DFT results

Cs2Pt2NiSe4 (Fmmm) by HLE16 (remark: doubtful) -> hole effective mass mh* harmonically averaged over directions 3.013 mₑ
At2Pb (P63mc), atomically thin sheet, 1 layer thick by PBEsol -> hole effective mass mh* harmonically averaged over directions 0.992 mₑ
Be2HgZn3S6 (C2) by r²SCAN -> hole effective mass mh* harmonically averaged over directions 0.510 mₑ
Hf3S3Se5Ti (Pm), atomically thin sheet, 2-layer slab by r²SCAN+rVV10 -> hole effective mass mh* harmonically averaged over directions 0.187 mₑ
MgSe2Sr (R-3m) by LDA -> hole effective mass mh* harmonically averaged over directions 0.344 mₑ
CaIn2S4 (I422) by PBEsol -> hole effective mass mh* harmonically averaged over directions 0.714 mₑ
PbSnTe2 (Amm2), atomically thin sheet, 1 layer thick by rSCAN -> hole effective mass mh* harmonically averaged over directions 0.094 mₑ
BeAg2SnTe4 (I-4) by BEEF-vdW -> hole effective mass mh* harmonically averaged over directions 0.173 mₑ
As3In5P2 (I-4m2) by r²SCAN+D4 -> hole effective mass mh* harmonically averaged over directions 0.092 mₑ
Sc2VAsO8 (I-4m2) by PBEsol (remark: doubtful: two programs disagree under PBEsol) -> hole effective mass mh* harmonically averaged over directions 3.456 mₑ
F2H2Sn (P21), atomically thin sheet, 2-layer slab by rVV10 -> hole effective mass mh* harmonically averaged over directions 2.323 mₑ
CdKSnTe4Tl (I222) by vdW-DF-cx -> hole effective mass mh* harmonically averaged over directions 0.625 mₑ
rock-salt BaO by MVS -> hole effective mass mh* harmonically averaged over directions 1.001 mₑ
KPb2RbSb2 (Cm) by PBEsol (remark: doubtful: the gap is so narrow that the bands may be inverted) -> hole effective mass mh* harmonically averaged over directions 0.296 mₑ
Mo2S3Te3W (Cm) by r²SCAN+D3(BJ) -> hole effective mass mh* harmonically averaged over directions 0.912 mₑ
Pb4MgSeS4 (I4/m) by r²SCAN (remark: doubtful) -> hole effective mass mh* harmonically averaged over directions 0.402 mₑ